Relaxed structures from a DFT study of Cu on Zn's site at the S core of the 30° Shockley partial in ZnS (F-43m)

They can include metastable forms and reference structures, such as a clean host or a free molecule. Learned potentials proposed many of the starting structures, and made any amorphous part.

The defect in the dipole's cell (CuS288Zn287, charge +3), relaxed in r2SCAN:
576
Lattice="20.4859 -18.6917 0.9476 19.2474 18.6917 -1.1336 0 0 15.2456" pbc="T T T"
Zn 12.672 9.689 -0.465
Zn 25.89 9.745 -0.532
S 12.693 12.039 -0.462
S 25.885 12.067 -0.492
S 21.545 5.831 -0.363
Zn 17.099 6.576 -0.361
Zn 23.726 6.63 -0.425
S 17.092 8.913 -0.399
S 23.704 8.953 -0.445
Zn 19.293 9.704 -0.396
S 19.31 12.04 -0.38
Zn 14.911 12.803 -0.391
Zn 21.506 12.836 -0.411
Zn 21.613 3.506 -0.275
S 21.552 15.171 -0.349
Zn 17.18 15.937 -0.307
S 24.021 -0.4 -0.067
Zn 19.632 0.388 -0.085
Zn 26.154 0.441 -0.103
S 22.009 -3.502 0.103
Zn 17.595 -2.74 0.11
Zn 24.205 -2.738 0.118
Zn 13.158 0.42 0.14
S 15.412 -3.541 0.187
S 28.753 -3.442 0.219
Zn 15.463 -5.873 0.262
Zn 28.74 -5.824 0.304
S 13.271 -6.662 0.363
Zn 8.835 -5.889 0.549
Zn 11.022 -2.906 0.535
Zn 30.994 -2.774 0.538
S 8.823 -3.558 0.634
S 35.446 -3.544 0.624
Zn 4.496 -2.715 0.725
S 4.619 -0.376 0.811
S 31.183 -0.398 0.807
S 37.787 -0.413 0.752
Zn 8.868 0.44 0.846
Zn 35.614 0.382 0.799
Zn 2.431 0.413 0.885
S 35.754 2.711 0.981
Zn 4.835 3.53 1.048
S 9.294 2.712 1.132
Zn 31.47 3.601 1.112
S 31.445 5.9 1.182
Zn 7.116 6.618 1.203
S 10.982 -0.569 1.262
Zn 29.257 0.629 1.317
S 29.253 2.875 1.348
Zn 11.564 3.407 1.426
S 11.558 5.755 1.396
Zn 27.013 6.677 1.354
S 13.774 8.902 1.45
S 27.002 8.986 1.365
Zn 24.786 12.84 1.424
S 24.844 5.855 1.479
Zn 13.77 6.557 1.491
Zn 20.429 6.607 1.541
S 20.404 8.935 1.509
Zn 15.983 9.685 1.503
Zn 22.596 9.725 1.466
S 16.007 12.027 1.515
S 22.597 12.054 1.49
Zn 18.214 12.816 1.529
S 16.122 2.701 1.616
S 22.726 2.717 1.642
Zn 18.317 3.497 1.639
Zn 24.881 3.539 1.558
S 18.233 5.821 1.552
S 18.267 15.155 1.592
Zn 20.471 15.961 1.568
S 20.722 -0.399 1.848
S 27.325 -0.382 1.83
Zn 22.894 0.394 1.822
S 14.302 -0.464 1.938
Zn 16.444 0.399 1.851
S 23.104 -15.947 2.003
S 18.69 -3.508 2.031
S 25.359 -3.484 2.042
Zn 20.883 -2.731 1.998
Zn 18.712 -15.176 2.053
S 18.767 -12.845 2.127
S 25.384 -12.829 2.088
Zn 20.971 -12.054 2.092
S 20.99 -9.718 2.121
Zn 23.195 -8.942 2.118
S 23.189 -6.6 2.093
Zn 18.757 -5.843 2.105
Zn 25.393 -5.837 2.124
Zn 14.36 -2.8 2.112
Zn 27.57 -2.749 2.088
Zn 14.41 -12.042 2.215
S 27.625 -9.727 2.171
Zn 16.589 -8.951 2.177
S 16.558 -6.621 2.175
S 29.853 -6.612 2.226
S 14.386 -9.723 2.263
Zn 29.841 -8.976 2.268
Zn 12.179 -6.012 2.304
S 12.222 -3.701 2.309
Zn 9.959 -8.967 2.392
S 9.949 -6.648 2.438
Zn 32.077 -5.879 2.386
S 32.115 -3.52 2.447
Zn 7.729 -2.753 2.544
Zn 34.355 -2.77 2.532
S 5.551 -3.522 2.626
S 7.74 -0.408 2.671
S 34.491 -0.422 2.694
Zn 32.359 0.428 2.735
Zn 38.896 0.391 2.663
S 1.35 -0.391 2.797
Zn 5.597 0.446 2.762
Zn 34.7 3.521 2.896
S 32.486 2.738 3.001
S 5.923 2.755 2.97
Zn 8.162 3.509 3.028
S 8.216 5.836 3.126
Zn 30.346 6.67 3.104
S 28.137 5.926 3.249
S 10.458 8.918 3.243
Zn 28.115 3.636 3.267
Zn 10.445 6.565 3.284
Zn 12.671 9.686 3.348
Zn 25.893 9.751 3.282
S 12.693 12.037 3.348
S 25.892 12.074 3.316
S 11.051 -0.582 3.381
S 12.77 2.663 3.391
S 14.904 5.804 3.412
Zn 23.726 6.632 3.388
S 17.094 8.921 3.413
S 23.707 8.956 3.367
Zn 19.296 9.707 3.416
S 19.309 12.042 3.433
Zn 14.911 12.801 3.42
Zn 21.505 12.835 3.404
S 26.002 2.747 3.469
Zn 14.981 3.479 3.494
Zn 21.612 3.507 3.54
S 21.545 5.832 3.45
Zn 17.112 6.587 3.451
S 21.548 15.17 3.467
Zn 17.179 15.937 3.504
S 19.43 2.712 3.565
S 24.021 -0.4 3.743
Zn 26.153 0.441 3.708
S 17.447 -0.403 3.802
Zn 13.182 0.4 3.761
Zn 19.627 0.391 3.753
S 19.795 -15.966 3.949
Zn 22.002 -15.166 3.915
S 22.008 -3.501 3.915
Zn 17.598 -2.733 3.94
Zn 24.205 -2.738 3.93
S 22.069 -12.832 3.991
Zn 17.684 -12.058 4.041
Zn 24.278 -12.052 3.997
S 24.307 -9.71 4.024
Zn 19.887 -8.947 4.029
S 19.866 -6.611 4.011
S 26.527 -6.588 4.039
Zn 22.066 -5.84 3.993
S 15.412 -3.527 4.046
S 28.753 -3.443 4.03
S 15.48 -12.847 4.109
S 17.685 -9.728 4.077
Zn 26.517 -8.942 4.069
Zn 15.46 -5.862 4.091
Zn 28.741 -5.826 4.114
Zn 11.051 -2.911 4.125
Zn 13.29 -8.977 4.192
S 13.271 -6.655 4.232
S 11.077 -9.711 4.286
Zn 8.842 -5.873 4.354
S 8.848 -3.536 4.408
S 35.446 -3.545 4.435
Zn 30.994 -2.774 4.35
Zn 8.9 0.442 4.474
Zn 4.492 -2.72 4.552
S 31.184 -0.398 4.619
S 37.787 -0.413 4.559
Zn 35.614 0.384 4.609
S 4.6 -0.384 4.677
Zn 2.418 0.412 4.727
S 35.754 2.714 4.792
S 9.333 2.678 4.925
Zn 4.816 3.533 4.882
Zn 31.469 3.599 4.924
S 31.445 5.897 4.994
Zn 7.104 6.627 5.027
Zn 29.256 0.627 5.129
S 29.253 2.873 5.159
S 11.558 5.756 5.211
Zn 27.016 6.684 5.165
S 27.01 8.995 5.176
Zn 24.8 12.855 5.236
Zn 11.592 3.405 5.256
S 24.847 5.858 5.291
Zn 13.77 6.559 5.306
S 13.773 8.903 5.263
S 20.405 8.935 5.321
Zn 15.983 9.686 5.315
Zn 22.598 9.731 5.278
S 16.005 12.028 5.327
S 22.608 12.062 5.3
Zn 18.212 12.814 5.342
S 16.095 2.7 5.435
Zn 24.882 3.542 5.371
S 18.229 5.815 5.365
Zn 20.425 6.605 5.353
S 18.262 15.153 5.404
Zn 20.464 15.955 5.383
S 22.726 2.719 5.455
Zn 18.3 3.486 5.456
S 27.323 -0.383 5.642
Zn 22.904 0.397 5.636
S 20.735 -0.401 5.664
Zn 16.285 0.382 5.671
S 23.09 -15.948 5.821
S 18.697 -3.51 5.85
Zn 20.888 -2.733 5.814
S 14.068 -0.408 5.751
Zn 18.713 -15.175 5.862
S 18.768 -12.844 5.938
S 25.376 -12.826 5.907
Zn 20.973 -12.054 5.902
S 20.991 -9.718 5.932
Zn 23.195 -8.942 5.928
S 23.189 -6.6 5.904
Zn 18.761 -5.844 5.919
Zn 25.394 -5.838 5.935
S 25.358 -3.485 5.853
Zn 27.569 -2.75 5.899
Zn 14.277 -2.743 5.924
Zn 14.413 -12.053 6.029
S 27.623 -9.721 5.984
Zn 16.595 -8.951 5.992
S 16.565 -6.621 5.992
S 29.853 -6.608 6.037
S 14.398 -9.738 6.079
Zn 29.839 -8.97 6.083
Zn 12.139 -5.845 6.118
S 12.08 -3.492 6.109
Zn 9.967 -8.943 6.202
S 9.948 -6.62 6.249
Zn 32.078 -5.879 6.197
S 32.116 -3.519 6.258
Zn 34.357 -2.769 6.343
S 5.597 -3.503 6.432
Zn 7.796 -2.733 6.356
S 7.974 -0.394 6.439
S 34.494 -0.422 6.505
Zn 32.362 0.428 6.547
Zn 38.881 0.392 6.478
S 1.327 -0.397 6.617
Zn 5.758 0.408 6.556
Zn 34.702 3.522 6.71
S 5.947 2.736 6.771
S 32.487 2.739 6.813
Zn 8.177 3.491 6.832
S 8.22 5.828 6.927
Zn 30.345 6.674 6.913
Zn 28.115 3.638 7.077
S 28.138 5.927 7.059
Zn 10.444 6.569 7.099
S 10.457 8.923 7.054
Zn 25.89 9.746 7.092
S 25.886 12.066 7.13
S 12.734 2.659 7.236
S 14.897 5.798 7.226
Zn 23.724 6.629 7.199
S 17.094 8.918 7.224
S 23.704 8.952 7.178
Zn 12.67 9.689 7.161
Zn 19.295 9.707 7.227
S 12.693 12.039 7.16
S 19.312 12.042 7.243
Zn 14.911 12.803 7.233
Zn 21.509 12.837 7.213
S 26.002 2.746 7.28
Zn 14.95 3.467 7.319
S 21.542 5.829 7.261
Zn 17.105 6.584 7.262
S 21.558 15.172 7.273
Zn 17.181 15.937 7.318
S 19.419 2.711 7.378
Zn 21.604 3.504 7.352
Zn 19.607 0.388 7.544
Zn 26.154 0.441 7.521
S 17.423 -0.4 7.571
S 24.021 -0.401 7.558
Zn 21.994 -15.165 7.732
S 22.009 -3.502 7.73
Zn 17.571 -2.731 7.74
Zn 24.206 -2.739 7.743
Zn 13.005 0.374 7.697
S 19.788 -15.966 7.762
S 22.067 -12.831 7.804
Zn 24.274 -12.046 7.814
S 24.307 -9.707 7.836
Zn 19.889 -8.948 7.842
S 19.867 -6.612 7.826
Zn 22.067 -5.842 7.807
S 15.38 -3.509 7.828
S 28.754 -3.442 7.841
S 15.481 -12.846 7.926
Zn 17.686 -12.058 7.853
S 17.687 -9.727 7.892
Zn 26.517 -8.94 7.885
S 26.528 -6.586 7.851
Zn 15.449 -5.844 7.892
Zn 28.741 -5.824 7.926
Zn 13.285 -8.96 7.981
S 13.259 -6.638 7.993
S 11.076 -9.707 8.093
Zn 11.016 -2.828 8.105
Zn 8.836 -5.878 8.175
S 8.827 -3.558 8.247
S 35.446 -3.544 8.247
Zn 30.994 -2.774 8.161
Zn 4.505 -2.716 8.352
S 11.017 -0.553 8.421
S 4.627 -0.379 8.441
S 31.184 -0.397 8.429
S 37.787 -0.414 8.379
Zn 8.945 0.423 8.439
Zn 35.615 0.381 8.424
Zn 2.441 0.41 8.513
S 35.755 2.711 8.604
Zn 4.826 3.528 8.678
Zn 31.471 3.605 8.735
S 9.286 2.718 8.758
S 31.445 5.903 8.805
Zn 7.114 6.617 8.835
Zn 29.258 0.631 8.939
S 29.255 2.876 8.97
S 11.552 5.771 9.027
Zn 27.012 6.677 8.977
S 27.003 8.986 8.988
Zn 24.792 12.848 9.046
Zn 11.537 3.419 9.083
S 24.843 5.854 9.102
Zn 13.765 6.562 9.119
S 13.774 8.907 9.074
S 20.404 8.935 9.132
Zn 15.984 9.688 9.127
Zn 22.597 9.727 9.089
S 16.009 12.03 9.138
S 22.602 12.056 9.112
Zn 24.878 3.538 9.181
S 18.23 5.822 9.176
Zn 20.427 6.606 9.165
Zn 18.216 12.817 9.153
S 18.272 15.156 9.215
Zn 20.478 15.96 9.192
S 16.089 2.712 9.257
S 22.722 2.715 9.264
Zn 18.295 3.497 9.272
Zn 22.887 0.392 9.444
S 20.713 -0.4 9.468
S 27.327 -0.382 9.453
Zn 16.372 0.395 9.485
S 23.097 -15.949 9.627
Zn 20.873 -2.732 9.62
S 14.219 -0.405 9.574
Zn 18.714 -15.178 9.677
S 18.769 -12.847 9.75
S 25.38 -12.829 9.713
Zn 20.974 -12.056 9.716
S 20.993 -9.721 9.743
Zn 23.197 -8.944 9.742
S 23.192 -6.602 9.716
Zn 18.75 -5.839 9.727
Zn 25.395 -5.838 9.747
S 18.679 -3.505 9.652
S 25.361 -3.486 9.664
Zn 14.291 -2.74 9.748
Zn 27.571 -2.749 9.71
Zn 14.408 -12.032 9.839
S 27.624 -9.726 9.795
Zn 16.586 -8.942 9.799
S 16.55 -6.611 9.796
S 29.852 -6.607 9.849
S 14.383 -9.713 9.887
Zn 29.838 -8.971 9.896
Zn 12.166 -5.945 9.931
S 12.161 -3.644 9.939
Zn 9.959 -8.959 10.014
Zn 32.077 -5.878 10.009
S 9.948 -6.644 10.061
S 32.115 -3.519 10.069
S 5.572 -3.516 10.247
Zn 34.355 -2.77 10.155
Zn 7.759 -2.723 10.164
S 7.806 -0.391 10.288
S 34.49 -0.422 10.317
Zn 38.904 0.389 10.288
S 1.359 -0.392 10.424
Zn 5.661 0.431 10.377
Zn 32.359 0.429 10.357
Zn 34.701 3.522 10.518
S 32.486 2.739 10.623
S 5.921 2.752 10.589
Zn 8.159 3.497 10.664
S 8.22 5.836 10.749
Zn 30.346 6.673 10.726
Zn 28.116 3.637 10.888
S 28.138 5.927 10.871
Zn 10.452 6.566 10.93
S 10.457 8.925 10.867
Zn 25.89 9.747 10.904
S 25.887 12.068 10.941
S 14.9 5.811 11.039
Zn 23.724 6.63 11.011
S 17.096 8.922 11.036
S 23.704 8.953 10.99
Zn 12.669 9.689 10.973
Zn 19.297 9.708 11.039
S 12.694 12.04 10.971
Zn 14.912 12.803 11.043
Zn 21.51 12.838 11.025
S 12.711 2.693 11.073
S 26.003 2.747 11.09
Zn 14.939 3.486 11.142
S 21.542 5.829 11.073
Zn 17.108 6.588 11.076
S 19.313 12.043 11.055
S 21.56 15.172 11.09
Zn 17.181 15.937 11.126
S 19.423 2.71 11.186
Zn 21.606 3.505 11.162
Zn 26.153 0.441 11.328
S 11.004 -0.569 11.421
S 17.432 -0.402 11.415
S 24.021 -0.401 11.361
Zn 13.069 0.396 11.435
Zn 19.613 0.387 11.37
Zn 22.004 -15.169 11.542
S 22.008 -3.503 11.532
S 19.796 -15.968 11.574
S 22.07 -12.834 11.616
Zn 24.279 -12.054 11.623
S 24.308 -9.712 11.649
Zn 19.888 -8.949 11.649
S 19.867 -6.613 11.628
Zn 22.066 -5.842 11.614
Zn 17.576 -2.732 11.558
Zn 24.204 -2.739 11.551
S 15.48 -12.847 11.728
Zn 17.685 -12.059 11.661
S 17.687 -9.729 11.693
Zn 26.518 -8.942 11.694
S 26.528 -6.588 11.663
Zn 15.447 -5.846 11.71
Zn 28.741 -5.825 11.738
S 15.386 -3.513 11.659
S 28.754 -3.442 11.654
Zn 13.284 -8.956 11.813
Zn 11.027 -2.829 11.808
S 11.076 -9.707 11.908
S 13.257 -6.633 11.854
Zn 8.836 -5.876 11.974
S 8.837 -3.554 12.039
Zn 30.994 -2.774 11.973
S 35.447 -3.544 12.057
Zn 9.029 0.412 12.145
Zn 4.507 -2.719 12.169
S 31.183 -0.397 12.241
S 37.787 -0.412 12.181
Zn 35.615 0.384 12.231
S 4.632 -0.382 12.297
Zn 2.445 0.409 12.348
S 35.754 2.713 12.414
S 9.344 2.686 12.527
Zn 4.825 3.527 12.5
Zn 31.469 3.599 12.546
S 31.445 5.897 12.616
Zn 7.11 6.625 12.643
Zn 29.255 0.627 12.751
S 29.253 2.873 12.781
S 11.575 5.731 12.819
Zn 27.017 6.684 12.787
S 27.01 8.994 12.799
Cu 11.547 3.401 12.879
S 24.847 5.858 12.913
Zn 13.754 6.562 12.932
S 13.777 8.909 12.886
S 20.404 8.935 12.944
Zn 15.985 9.688 12.938
Zn 22.597 9.73 12.9
S 16.008 12.03 12.95
S 22.608 12.062 12.924
Zn 24.799 12.856 12.856
Zn 24.883 3.542 12.991
S 18.227 5.813 12.988
Zn 20.423 6.604 12.976
Zn 18.214 12.816 12.964
S 18.264 15.154 13.026
Zn 20.467 15.956 13.001
S 16.091 2.696 13.057
S 22.729 2.718 13.073
Zn 18.294 3.484 13.078
S 20.74 -0.404 13.275
S 27.322 -0.383 13.263
Zn 16.293 0.377 13.296
Zn 22.906 0.396 13.253
S 23.098 -15.95 13.446
Zn 20.888 -2.735 13.429
S 14.089 -0.414 13.41
Zn 18.714 -15.176 13.485
S 25.38 -12.829 13.532
Zn 20.972 -12.055 13.524
S 23.188 -6.6 13.526
Zn 18.761 -5.848 13.535
S 18.699 -3.515 13.457
S 25.357 -3.485 13.475
Zn 27.568 -2.75 13.521
S 18.767 -12.845 13.56
Zn 14.412 -12.054 13.647
S 20.99 -9.719 13.554
S 27.623 -9.72 13.609
Zn 16.595 -8.956 13.607
Zn 23.195 -8.943 13.55
S 16.567 -6.628 13.598
Zn 25.393 -5.838 13.558
Zn 14.279 -2.741 13.558
S 14.397 -9.74 13.691
Zn 29.84 -8.97 13.705
S 29.853 -6.607 13.662
Zn 9.967 -8.944 13.825
Zn 32.078 -5.878 13.82
Zn 12.136 -5.839 13.753
S 12.076 -3.484 13.786
S 9.947 -6.622 13.873
S 32.116 -3.518 13.881
Zn 34.357 -2.769 13.966
Zn 7.801 -2.74 13.968
S 5.599 -3.502 14.061
S 8.003 -0.398 14.101
S 34.493 -0.421 14.127
Zn 38.884 0.393 14.097
S 1.331 -0.396 14.231
Zn 5.781 0.408 14.181
Zn 32.361 0.428 14.169
Zn 34.701 3.521 14.331
S 5.969 2.737 14.392
S 32.486 2.738 14.435
Zn 8.206 3.498 14.425
S 8.232 5.831 14.547
Zn 30.345 6.669 14.535
Zn 28.115 3.636 14.7
S 28.137 5.926 14.682
Zn 10.463 6.557 14.699
S 10.462 8.915 14.674
S 12.726 2.613 14.826
S 14.892 5.784 14.846
S 26.002 2.746 14.903
Zn 14.934 3.449 14.94
S 19.432 2.71 14.992
S 17.457 -0.412 15.182
S 19.791 -15.965 15.385
Zn 21.997 -15.165 15.353
S 22.067 -12.831 15.427
Zn 24.274 -12.046 15.433
S 19.866 -6.613 15.446
Zn 22.066 -5.841 15.428
S 15.48 -12.848 15.545
Zn 17.685 -12.059 15.474
S 17.686 -9.729 15.511
S 24.306 -9.707 15.46
Zn 19.888 -8.948 15.463
Zn 26.516 -8.94 15.506
S 26.527 -6.586 15.475
Zn 13.29 -8.982 15.598
S 11.076 -9.712 15.716
